Simulation summary

Compound; Symmetry; Functional; Result
MnV2N3; Amm2; DFT (PBEsol); V/N 8 Å³ per atom
NiMnO3; R3c; r2SCAN meta-GGA; "modulus of rigidity 118 GPa; elastic modulus (E) 301 GPa"
Au2RuO5; Imma; r²SCAN+rVV10; formation energy -0.5 eV/atom
Ta6Co6Si; R-3m; r2SCAN meta-GGA; "modulus of rigidity 79 GPa; elastic modulus (E) 210 GPa"